DFT results

a-InGaZnO (In:Ga:Zn = 3:1:2), In atom (with a share of the trapped electrons; neighbours O at 2.15, 2.27, 2.29 and 2.35 Å; nearest metal Zn at 2.70 Å; 1.93 Å from the defect) at an O vacancy (charge 0; the missing O was bonded to 3 In and 1 Zn; nearest metals Zn at 1.6 Å, In at 1.9 Å, In at 2.5 Å, In at 2.9 Å and In at 3.1 Å) / LAK on r²SCAN geometries (remark: such values missed their lab check, which had only other elements; a learned potential made the glass; it may ionize in a larger cell) / nuclear quadrupole interaction constant C_Q(¹¹⁵In): -234 MHz / electric field gradient asymmetry parameter: 0.40
wurtzite cadmium monosulfide, Mo in an interstitial position / r²SCAN+rVV10 with HSE06 band edges (remark: a lower state may be missing; less sure for a partly filled d or f shell; a charge may not be stable) / transition level ε(+2/+1) measured from the VBM: 1.84 eV / transition level ε(+2/+1) measured down from the CBM: 0.39 eV / transition level ε(+1/0) measured from the VBM: 1.98 eV / transition level ε(+1/0) measured down from the CBM: 0.25 eV
zinc monoxide, substitutional vanadium impurity at the Zn site, charge +3, atom: O with 1 V at 1.74 Å and 3 Zn at 2.19 Å, 1.7 Å from the defect / r²SCAN ΔSCF (remark: such values missed their lab check) / initial-state contribution to the O 1s core-level shift relative to the perfect crystal: 2.85 eV
InAs (F-43m), inclusion of four hexagonally stacked layers on (111), both faces together / PBEsol on r²SCAN geometries (remark: not checked against measurements) / fault energy per unit area: 63.9 mJ/m²
low quartz (silicon(IV) oxide), pair made of a substitutional C impurity at the Si site and H in an interstitial position, charge 0, spin 1/2, about C1 symmetry, nucleus: O with 1 C at 1.38 Å and 1 Si at 1.65 Å, 1.38 Å from the atom with the most spin / DD-PBE0 on HSE06 geometries (remark: this charge is never the stable one) / isotropic ¹⁷O hyperfine constant A_iso: -12.1 MHz / anisotropic ¹⁷O hyperfine coupling constant b (A∥ = a + 2b): -16.1 MHz / ¹⁷O NQCC: -9.26 MHz / integrated spin magnetization in the atom's Voronoi volume: 0.080 electrons
reaction cyclo[CH2CH2CH2CH2CHCH]* → cyclo[CH2CH2CH2CHCHCH]* + H* on Si-terminated C49-TiSi2(021) (axes a < c < b) / optB88-vdW//rev-vdW-DF2 (remark: the same calculation in rev-vdW-DF2 missed its lab check) / activation energy (E_a) relative to the adsorbed reactant state: 1.09 eV / transition-state energy relative to the gas-phase reactant: -0.08 eV
amorphous InGaZnO₄ (a-InGaZnO₄), In atom (bonded to 5 O at 2.04 to 2.19 Å), defect-free, quenched sample 1 / LAK on r²SCAN geometries (remark: such values missed their lab check, which had only other elements; a learned potential made the glass) / nuclear quadrupole interaction constant C_Q(¹¹⁵In): 319 MHz
bare Mo(110), reaction W(CO)6 → W(CO)5* + CO* (dissociative adsorption), 1.12 nm² cell / transition-state theory on RPBE//r²SCAN+rVV10 (remark: r2SCAN+rVV10 missed its lab check on barriers) / log k (base 10, s⁻¹) referenced to the adsorbed state, T = 100 °C: 9.3 / log k (base 10, s⁻¹) referenced to the adsorbed state, T = 200 °C: 10.0 / log k (base 10, s⁻¹) referenced to the adsorbed state, T = 300 °C: 10.4 / log k (base 10, s⁻¹) referenced to the adsorbed state, T = 400 °C: 10.7
cubic boron monoarsenide, substitutional Mo impurity at the B site, charge +1, 2 unpaired electrons, no free-carrier scattering / HSE06 (partly with r²SCAN force constants) + T-matrix and Boltzmann transport (remark: the same calculation in r2SCAN missed its lab check on dopants that give free carriers; leaves out scattering by the defect's spin or reorientation; rough, as it's largely extrapolated to long waves; from a small supercell, whose images affect the defect strongly) / phonon thermal conductivity at room temperature and a defect density of 1 × 10²¹ cm⁻³: 34.9 W/(m K)
electron-induced dipolar dissociation of gaseous AlCl(NCO) into AlCl⁺ and NCO⁻ / B2GP-PLYP-D3(BJ)//ωB97X-D3(BJ) (remark: not checked against measurements) / E_th (thermochemical, 0 K): 8.83 eV
electron-impact dissociative attachment of VH₃ gas forming VH₂ and H⁻ / CCSD(T)//ωB97X-D3(BJ) (remark: not checked against measurements) / E_th (thermochemical, 0 K): 1.58 eV
O vacancy with added 2 H near the interface of Si4O5N2 on Si(001), 0.3 Å into the amorphous Si4O5N2 from interface 1 / HISS (remark: one site in one model; not checked against measurements) / energy of the passivation reaction with respect to free H₂ molecules, for a Fermi level at the center of the Si bandgap (negative values exothermic): -0.78 eV
hydroxylated α-Al2O3(0001), with 15.3 bridging OH per nm², reaction O-AlMe(OiPr)* + H2O → O-Al(OH)(OiPr)* + CH4 (co-reactant's ligand exchange; following O-H* + AlMe2(OiPr) → O-AlMe(OiPr)* + CH4; the grafted Al is bonded to one O and one OH of the surface), 1.37 nm² cell / HSE06-D3(BJ)//r²SCAN+rVV10 (remark: r2SCAN+rVV10 missed its lab check on barriers) / E_a from the adsorbed state: 0.82 eV / TS energy vs. separated reactants: 0.05 eV / reverse activation energy from the adsorbed products: 1.75 eV
gas-phase reaction SiCl3(CH2CH2CH3) + Si(O)(OSiH3)2 → SiCl(OSiH3)2(OSiCl2(CH2CH2CH3)), second reactant: a molecular model of a silanone, which is an Si=O; surface modeled: silica / ωB97X-D3(BJ) / Hirshfeld charge on the less positive Si at the reaction site in the product: 0.43 e / Hirshfeld charge on the more positive Si at the reaction site in the product: 0.56 e
decomposition of surface-bound C₂H₂ to 2 surface-bound CH fragments on the Ir(111) facet / r²SCAN+rVV10//rev-vdW-DF2 (remark: the same calculation in rev-vdW-DF2 missed its lab check) / activation energy (E_a) relative to the adsorbed reactant state: 0.61 eV / transition-state energy relative to the gas-phase reactant: -2.77 eV
amorphous HfO₂ with 6.7 OH per 100 Å² of surface, trimethylamine adsorbed, 1.19 nm² cell, gas at 10 Pa / transition-state theory on r²SCAN+rVV10 (remark: not checked against measurements; one patch of a glass that a learned potential made) / log₁₀ of the equilibrium fractional surface coverage of the undissociated molecule at 250 °C, reactions excluded: -2.4
bcc W(110)–bcc Ta(110)–bcc W(110) double-interface system with 2 Ta planes, listed from the bottom up, strained by up to 2.7%, close-packed rows parallel / PBEsol + Landauer transport (remark: the same calculation in r2SCAN missed its lab check on sharp joins of pure metals; an idealized interface) / RA product: 1.05 fΩ m² / mean electron reflectivity: 47.8 % / area-normalized Landauer conductance: 0.4573 ×10¹⁵ S/m²
a-InZnO (In:Zn = 5:1), In atom (bonded to 5 O; 3.62 Å from the defect) at an O vacancy (charge +2; the missing O was bonded to 4 In; nearest metals In at 2.1 Å, In at 2.2 Å, In at 2.4 Å, In at 2.8 Å and In at 3.6 Å) / r2SCAN meta-GGA (remark: not checked against measurements; a learned potential made the glass; without the cell's charged background, about 0.2 eV higher per unit of positive charge; with the core hole its sign may differ) / initial-state In 1s core-level binding energy shift relative to the In average in the defect-free film: 0.32 eV / In 1s binding energy shift in the initial-state approximation, relative to the same atom without the defect: -0.05 eV
HfO₂/SiO₂ (IL)/Si(110), O atom (bonded to 1 H at 0.97 Å and 2 Hf at 2.08 to 2.10 Å; bonded to the added H; 1.6 Å into the amorphous HfO2 from the SiO2/HfO2 interface nearest the channel's lower face) at interstitial H (charge +1; 1.0 Å into the amorphous HfO2 from the SiO2/HfO2 interface nearest the channel's lower face) in a stack / r²SCAN ΔSCF on HSE06 geometries (remark: atoms' shifts narrowly missed their lab check; one small model of the interface) / O 1s binding energy shift with respect to the same atom without the defect: 2.65 eV
gaseous WMe3, name: trimethyltungsten / ωB97M-V//ωB97X-D3(BJ) (remark: spin-contaminated) / W 5d character of the added electron's orbital in the geometry-optimised anion: 40 % / W 6s character of the added electron's orbital in the geometry-optimised anion: 28 % / residual weight of the relaxed anion's extra-electron orbital after projecting out the occupied free-atom shells: 25 % / √⟨r²⟩ of the excess-electron orbital at the anion's equilibrium structure: 2.9 angstrom
otherwise passivated Si(001)-(2×1):H surface, reaction F* + H* → HF(g) (recombinative desorption) at the two atoms of one dimer (Si-F and Si-H), 2.36 nm² cell / r²SCAN+rVV10 / zero-point correction to the reaction energy (to the separated products): -0.04 eV
a regular Si-O bond near the interface of SiO2 on the polar faces of 4H-SiC, 0.1 Å into the amorphous SiO2 from interface 1, the Si face, (0001), of 4H-SiC against SiO2, total charge 0, reaction: Si-O + H2O → Si-OH + H-O / r²SCAN + transition-state theory with a kT/h prefactor (remark: one path at one site in one model; the bonds that change differ from those named; more than one step, with one saddle converged; not checked against measurements) / log10 of the ZPE-corrected forward rate constant in s⁻¹ at 125 °C: -53.7 / log10 of the ZPE-corrected forward rate constant in s⁻¹ at 400 °C: -26.2 / log10 of the reverse-reaction rate per second with zero-point vibrational energy correction, 125 °C: 10.5 / log10 of the reverse-reaction rate per second with zero-point vibrational energy correction, 400 °C: 11.7
initially unpassivated aluminum (100) surface with oxygen adsorbed to an areal density of 9.4 atoms/nm², reaction H2O(g) → O(surface) + H2(g), 1.27 nm² cell / RPBE//r²SCAN+rVV10 (remark: r2SCAN+rVV10 missed its lab check; a rebuilt layer, which a real surface needn't reach) / mean energy change of the reaction on going from zero to this coverage: -1.87 eV
gas-phase electron-impact dissociative ionization RuI₄ + e⁻ → I⁺ + RuI₃ + 2e⁻ / ωB97M-V//ωB97X-D3(BJ) (remark: not checked against measurements; includes a large, rough spin-orbit shift) / E_th (thermochemical, 0 K): 11.81 eV
aqueous cleavage of the Si-N bond of SiH-NH at a corner of the cage Si4(NH)6, whose other corners bear H (a cluster model of silicon nitride) by acid hydrolysis with H3O⁺, 3 further explicit waters, etchant at 1 mol/L, associative path / ωB97M-V/C-PCM//B3LYP-D4 (remark: this method missed its lab check; no saddle was found, so a constrained structure stands in for it) / relative Gibbs energy of TS1 (Si-O formation, 25 °C, separated reactants taken as zero): 1.7 kJ mol⁻¹
reaction Ru(chd)(CO)3* → Ru(chd)(CO)2* + CO* on Ru(0001) precovered with 7.5 O per nm², 1.59 nm² cell, chd: 1,3-cyclohexadiene / optB88-vdW//rev-vdW-DF2 (remark: the same calculation in rev-vdW-DF2 missed its lab check on clean surfaces' barriers) / activation energy (E_a) relative to the adsorbed reactant state: 0.41 eV / transition-state energy relative to the gas-phase reactant: -2.01 eV / change in transition-state energy from the clean surface, with both energies relative to the gas: 1.33 eV
a-InGaZnO (In:Ga:Zn = 4:2:3), O vacancy (charge +1; the missing O was bonded to 1 In, 1 Ga and 2 Zn; nearest metals Ga at 1.9 Å, Zn at 2.2 Å, Zn at 2.2 Å, In at 2.9 Å and Ga at 3.2 Å) / HSE06 on r²SCAN geometries (remark: not checked against measurements; a learned potential made the glass; this form is never the stable one in HSE06) / rms width of the whole ESR spectrum from In, Ga and H hyperfine coupling: 52.5 mT / RMS field spread σ_B of the whole In, Ga and H EPR hyperfine pattern about its center of gravity (largest single-nucleus contribution excluded): 8.6 mT / PR_spin (fraction of cell, ≈170 atoms): 0.045
amorphous In-Zn oxide (In:Zn = 1:1), O atom (neighbours Zn at 1.94 Å (which has 4 O), In at 2.09 Å (5 O), In at 2.24 Å (6 O), Zn at 2.27 Å (4 O); 1.68 Å from the defect) at an O vacancy (charge +2; the missing O was bonded to 1 In and 3 Zn; nearest metals Zn at 1.9 Å, In at 2.1 Å, Zn at 2.2 Å, Zn at 3.1 Å and Zn at 3.2 Å), 1 eV broadening, energy scale calibrated to ZnO's measured peak / r²SCAN with half a core hole (remark: such values missed their lab check; a learned potential made the glass) / photon energy at which the O K-edge absorption cross section first reaches 0.25 Mb: 530.99 eV / normalized first moment of the O K-edge XAS spectrum over 528–548 eV: 538.31 eV / X-ray absorption peak energy E_p (O K edge, 1st of 3 peaks): 533.9 eV / position of the 2nd of 3 oxygen K-edge absorption peaks: 537.8 eV / photon energy at the 3rd of 3 O K-edge absorption maxima: 541.5 eV
AlRe₂ (#139), randomly distributed Re_Al substitutional defects, 6.2 per 100 lattice sites, or 19% of the Al sites, atoms at rest, averaged over directions / PBEsol + Kubo-Greenwood (remark: not checked against measurements) / electrical resistivity in the T → 0 limit: 126 μΩ-cm / residual electrical resistivity normalized by defect concentration: 20 μΩ cm per % of sites
perovskite BaTiO₃:Zr (6 Zr_Ti per 8 f.u.), one quasi-random cell, stress-free, space group P4mm / r²SCAN+rVV10 (remark: not checked against measurements; its symmetry isn't settled) / maximum O displacement from the ideal position: 0.11 angstrom
(Al, Cl) co-doped rutile TiO₂ with 2 Al replacing Ti and 2 Cl replacing O in 8 formula units, lowest arrangement found, stress-free, space group Cm, the ideal rutile cell's axes a ≤ b / DFT-LDA (remark: not checked against measurements; the cell is polar, so this may be a frozen ferroelectric's response; undoped rutile TiO2 comes out much too soft; includes local shifts around the defects) / ionic contribution to the polarization based on formal charges: 22.9 μC/cm2
Rh atom dissolved interstitially in amorphous Si₃N₄, charge 0, mean over cells / r2SCAN meta-GGA (remark: a learned potential made the glass) / Q_Bader(Rh) at the saddle point of the migration path: -0.26 e / net spin moment at the migration saddle point: 1 μB / Rh nearest-neighbor distance at the top of the migration barrier: 2.06 angstrom / deformation energy of the glass at the diffusion transition state: 2.38 eV